[optB88-vdW//rev-vdW-DF2] the reaction SiClF* → SiCl* + F* on Si-terminated C54-TiSi2(111) precovered with 17.6 Si per nm², 1.36 nm² cell (remark: the same calculation in rev-vdW-DF2 missed its lab check on clean surfaces' barriers; the surface itself rearranges; the layer rearranges into a lower form than its reference; an adsorbed state may be short-lived; the layer has a lower arrangement that the search missed; the search may have missed a lower arrangement of the layer): reverse E_a relative to isolated adsorbed products = 1.02 eV
[r²SCAN+rVV10] AlN (wurtzite), B content 8.33% of cation sites, (0001) film biaxially strained by +2%, one Al44B4N48 SQS, P reversal in 48 f.u., lowest path found, path unconstrained (remark: not checked against measurements): ferroelectric switching barrier = 78.4 meV per formula unit
[DD-PBE0 on HSE06 geometries] α-quartz SiO2 (P3_221, no. 154), pair made of Al at the Si position and F at an interstitial site, charge +1, spin 1/2, about C1 symmetry, nucleus: O with 2 Si at 1.59 to 1.63 Å, 2.62 Å from the atom with the most spin (remark: a lower, rearranged state exists; HSE06, which gave the structure, may spread the hole too far): isotropic ¹⁷O HFCC = -0.68 MHz, anisotropic ¹⁷O hyperfine coupling constant b (A∥ = a + 2b) = -3.12 MHz, C_Q(¹⁷O) = -5.32 MHz, net unpaired spin inside the atomic Voronoi polyhedron = 0.014 electrons
[hybrid DFT (HSE06)] zircon-type HfSiO4, B at the Si position, charge 0, spin 1/2, about Cs symmetry, nucleus: B with 4 O at 1.45 to 1.63 Å, part of the defect, 1.63 Å from the atom with the most spin (remark: in a test radical the isotropic part was over 25% off the all-electron value): principal ¹¹B hyperfine coupling constant of smallest magnitude = -7.69 MHz, principal ¹¹B hyperfine coupling constant with the second-largest absolute value = -15.9 MHz, largest-magnitude principal value of A(¹¹B) = -16.6 MHz, core-polarization contribution to the ¹¹B isotropic hyperfine coupling constant = 1.60 MHz
[DFT (r2SCAN)] underdense amorphous InGaZnO4 of density 4.75 g/cm³, O atom (bonded to 2 In and 1 Ga; 3.40 Å from the defect) at interstitial H (charge -1; as H on metal; nearest metals Ga at 1.5 Å, Ga at 3.6 Å, Ga at 3.6 Å and Zn at 3.9 Å) (remark: not checked against measurements; a learned potential made the glass; usually not the lowest form at this charge; without the cell's charged background, about 0.2 eV higher per unit of positive charge; with the core hole its sign may differ): initial-state contribution to the O 1s binding energy shift from the average over O atoms in the defect-free film = 0.18 eV, initial-state contribution to the O 1s binding energy shift, referenced to the same atom with no defect present = -0.08 eV
[rev-vdW-DF2//r²SCAN+rVV10] adsorbate-free wurtzite ZnO(10-10), ligand transfer O* + PCl3 → O-PCl2* + Cl*, which hands Cl to a top Zn atom (originally bonded to 3 O), 1.34 nm^2 surface supercell (remark: not checked against measurements): ΔE from the separated reactants to the product = -2.60 eV
[hybrid DFT (HSE06)] Si vacancy defect near the (110) Si/SiO2 interface, in Si, 6.7 Å from interface 1, site coordinated by 4 Si, E_F at the Si VBM, chemical potential referenced to Si (remark: one site in one model; a nearby site is lower; a lower state of another sort isn't counted; not checked against measurements): E_form(q = +2) = 4.20 eV, E_form(q = -2) = 5.74 eV
[DD-RSH-CAM] cubic Dy2O3, C at an interstitial site: nearest-neighbor C-O distance (charge state +4) = 1.25 Å, nearest-neighbor C-O distance (charge state +2) = 1.29 Å, nearest-neighbor C-O distance (charge state +1) = 1.40 Å, nearest-neighbor C-O distance (charge state 0) = 1.29 Å, nearest-neighbor C-O distance (charge state -1) = 1.37 Å, nearest-neighbor C-O distance (charge state -2) = 1.50 Å
[rev-vdW-DF2] CCN* → CN* + C* on Ru(10-15): d(C–C) at the saddle point for the bond being cleaved = 2.01 Å, absolute value of the transition-state imaginary frequency, frozen slab = 449 1/cm, net Bader charge on the adsorbate in the activated complex = -1.14 e, zero-point energy correction to the forward activation energy = -0.05 eV
[DFT (r2SCAN)] Ag-doped Σ5 (210)[001] symmetric tilt grain boundary in fcc Cu, taking the place of copper atoms, 7.0 solute atoms per square nanometre: shortest silver-copper distance = 2.68 Å, Bader partial charge on the Ag solute = -0.10 e, additional expansion perpendicular to the boundary plane vs. the clean boundary = 0.35 Å
[DD-r²SCAN] aluminum nitride (AlN), pair made of Ge at the Al position and the N self-interstitial, global-minimum configuration found for each charge state (remark: not checked against measurements): lowest principal value of the force dipole tensor at defect charge q = -2, Fermi level at the top of the valence band (positive when it dilates the crystal) = 12.2 eV, middle eigenvalue of the elastic dipole tensor, charge state -2, E_F at the valence band maximum (positive for lattice expansion) = 18.1 eV, most positive principal value of the elastic dipole tensor for charge state -2, Fermi level pinned at the VBM (positive for an expansive defect) = 29.1 eV
[r²SCAN+rVV10 + harmonic transition-state theory on rescaled rev-vdW-DF2 geometries and vibrations] diffusion of H toward the bulk at the Al/Sc-terminated Al3Sc(111) surface, from the most stable adsorbed state of H to its most stable absorbed state at depth ≤ 2.15 Å, at 1.1 atoms/nm², tunneling ignored (remark: not checked against measurements): log₁₀ k (T = 200 °C, k in s⁻¹) = 5.4, log₁₀ k (T = 300 °C, k in s⁻¹) = 6.8, log₁₀ k (T = 400 °C, k in s⁻¹) = 7.7
[RPBE on rescaled rev-vdW-DF2 geometries] one C atom filling a single Ta vacancy 0.8 Å beneath the Si-terminated (10-12) facet of TaSi2, off-site relaxation of C (remark: the same calculation in rev-vdW-DF2 missed its lab check on pure metals; metastable, as a structure with a displaced host atom lies over 1 eV lower): E_sub (C from CH4(g) − 2 H2(g), Ta to Ta(s)) = 5.35 eV
[scalar-relativistic ωB97M-V] isolated I⁰–Xe⁰ atom pair, for the lowest-energy unrestricted determinant found (remark: unlike r2SCAN's): number of unpaired electrons (n_α − n_β) at r = 0.6 Å = 3
[PBEsol on r²SCAN geometries] an extra Ga atom in organosilicate glass (SiCOH) with one methyl group to three Si, mean over cells' lowest sites (remark: not checked against measurements; the glass is a bond-switching model): (+/0) charge transition level above the VBM = 4.26 eV
[rev-vdW-DF2//r²SCAN+rVV10] adsorption structure of Si2Cl6 on bare, non-hydroxylated α-Al2O3(0001), coverage 0.73 per nm², reacted: split into Si2Cl5 (on Al and O) and Cl (on Al), 2 Si-Cl bonds opened and 1 Si-Cl bond formed (remark: not checked against measurements; other products may be lower): energy of reactive adsorption from the gas phase, negative for exothermic adsorption = -3.04 eV
[DFT-PBEsol] Ti_Si at the (114)[1-10] symmetric tilt grain boundary in C11b WSi2, 1 solute atom per 0.82 nm² (remark: not checked against measurements): Rice-Wang ΔW_sep per solute, no solute migration to a better surface site after cleavage (< 0 embrittling) = 0.00 eV
[DFT (LDA)] rutile-type TiO2 with 1 Sn substituted for Ti per 8 formula units, single-domain C2/m phase at 0 K, (110) thin film with -2% in-plane biaxial strain, axes as in undistorted rutile, a ≤ b, strain held fixed (remark: the same calculation in r2SCAN+rVV10 missed its lab check; the field probably drives it into or near another form; undoped rutile TiO2 comes out much too soft): secant permittivity along the film normal between ±1 MV/cm = 272, P_ind normal to the film (E = 1 MV/cm) = 23.97 μC/cm2, electrostatic energy density stored at 1 MV/cm along the film normal = 13.15 J/cm³
[rev-vdW-DF2//r²SCAN+rVV10] clean RuAl(110) surface after uptake of 4.0 N atoms/nm², 1.00 nm^2 surface supercell (remark: r2SCAN+rVV10 missed its lab check on level shifts; r2SCAN+rVV10's magnetism here may be an artefact): vacuum level relative to the Fermi level = 5.37 eV, change in work function from the unmodified surface = 0.44 eV
[LC-ωPBE-D3(BJ)/SMD//B3LYP-D4 with no outer waters] aqueous half-reaction [SnF2(OH)4]²⁻ + 2 H⁺ + 2 e⁻ ⇌ [SnF2(OH)2]²⁻ + 2 H2O (remark: the same calculation in ωB97M-V/SMD missed its lab check; the method's mean absolute error on like measurements is 0.44 V): standard reduction potential vs. SHE = -0.17 V
[B2GP-PLYP-D3(BJ)//ωB97X-D3(BJ)] formation of the SiHCl2⁺/Br⁻ ion pair in electron collisions with free SiHCl2Br molecules (remark: not checked against measurements): 0 K thermochemical threshold energy = 8.45 eV
[HSE06 on r²SCAN geometries] amorphous In-Ga-Zn-O (In:Ga:Zn = 3:1:2), O atom (bonded to 2 In and 1 Zn; 3.08 Å from the defect) at interstitial H (charge -1; as H on metal; nearest metals In at 1.7 Å, Ga at 1.9 Å, Zn at 2.9 Å, Ga at 3.0 Å and Ga at 3.2 Å) (remark: such values missed their lab check; a learned potential made the glass; usually not the lowest form at this charge): ¹⁷O QCC (C_Q) = 4.53 MHz
[r²SCAN-D4/SMD//B3LYP-D4] the aqueous cleavage of the Si-O bond of Si(OH)3-OHf(OH)3 (a cluster model of a silicate of Hf) by F⁻, 3 further explicit waters, etchant at 1 mol/L, associative path (remark: this method missed its lab check; the metal has fewer neighbors than in many solids, so may react far more easily than its film; the metal may hold too few waters; forms with a further bridge, which can be much lower, were left out): Δ‡G at 25 °C (greatest increase from the reactants or any preceding local minimum) = 67.0 kJ/mol, log10 of the Eyring rate constant per bond (s⁻¹) at 25 °C and 1 M etchant = 1.0
[rev-vdW-DF2] RhCl adsorbed on Rh(111) with a precoverage of 2.0 CN nm⁻², cell cross-section 1.01 nm^2: d_min(Rh_ads-Rh_surf) = 2.63 Å, shortest interfacial Cl–Rh bond, adsorbate Cl to surface Rh = 2.37 Å, adsorbate Rh–Cl bond length = 2.43 Å
[r²SCAN+rVV10//rev-vdW-DF2] cubic SiP2 (remark: not checked against measurements): harmonic formation enthalpy at 298 K relative to solid Si and black P = -0.174 eV/atom
[optB88-vdW//r²SCAN+rVV10] amorphous HfO2 with 6.7 OH per 100 Å² of surface, reaction O-[C3H9Si]* + Hf(OtBu)4 → O-Hf(OtBu)3* + [C3H9Si]OtBu (Hf(OtBu)4 = tetrakis(tert-butoxo)hafnium) at a full inhibitor layer of (dimethylamino)trimethylsilane (bound by SiMe3(NMe2) + H* → SiC3H9* + C2H7N; 2.5 per nm²), less one molecule per cell,, simulation cell cross-section 1.19 nm² (remark: not checked against measurements; an unconfirmed saddle; crowded by its periodic images; one patch of a glass that a learned potential made): E_TS − E_IS, with the adsorbed state as initial state (IS) = 1.96 eV
[r²SCAN + a Boltzmann size-effect model] magnesium palladium phosphide (MgPd5P) (P4/mmm, no. 123), J ⟂ [1-10] within the (110) surface plane, single crystal, Fuchs-Sondheimer-type diffuse surfaces with p = 0 (remark: not checked against measurements; its bulk resistivity comes from a calculation that missed its lab check): resistivity of a 5 nm wide square wire at 295 K = 21.9 uOhm cm, resistivity of a 10 nm wide square wire at 295 K = 15.6 uOhm cm, resistivity of a 20 nm wide square wire at 295 K = 12.3 uOhm cm
[r²SCAN-D4//ωB97X-D3(BJ)] dissociative electron attachment to gas-phase PtF yielding F⁻ and Pt (remark: not checked against measurements; a ground state's spin is unsure): 0 K thermochemical threshold energy = 0.32 eV
[hybrid DFT (HSE06)] Pd7Se2 (P21/c), r2SCAN structure, axes b < a < c: ⟨v_F⟩ = 3.96 ×10⁵ m/s
[DD-PBE0 on HSE06 geometries] Si, pair made of substitutional Al and substitutional Zn, charge 0, spin 1/2, about Cs symmetry, nucleus: Si with 4 Si at 2.35 to 2.36 Å, 3.8 Å from the atom with the most spin, mean of 2 alike (remark: the cell is far too small for this state): net unpaired spin inside the atomic Voronoi polyhedron = 0.021 electrons
[DFT (r2SCAN)] wurtzite-structure AlN containing 4.17 at.% calcium and 2.08 at.% tantalum relative to total cations, zero stress, one Al45Ca2TaN48 SQS supercell, coherent switching path through the planar layered-hexagonal structure (remark: not checked against measurements): ferroelectric switching barrier = 214.2 meV per formula unit, E_reversed − E_initial (dopants fixed in place) = 1.8 meV per formula unit, spontaneous polarization P_s (half the switched charge along c) = 130.7 μC/cm2
[HSE06 + transition-state theory with a kT/h prefactor] a regular In-O bond near the interface of amorphous Al2O3 on amorphous In3GaZn2O8, 1.7 Å into the amorphous In3GaZn2O8 from interface 1, total charge 0, reaction: among the atoms of In-O + HF, a step that breaks In-O, Zn-O, O-Al and O-H and forms Ga-F, In-O, In-O and O-H (remark: one path at one site in one model; a more direct path may be much lower; not checked against measurements): lg(k_f/s⁻¹), ZPE-corrected, at 125 °C = 4.7, lg(k_f/s⁻¹), ZPE-corrected, at 400 °C = 8.3, log10 k_r (s⁻¹, ZPE-corrected, T = 125 °C) = -6.0, log10 k_r (s⁻¹, ZPE-corrected, T = 400 °C) = 2.0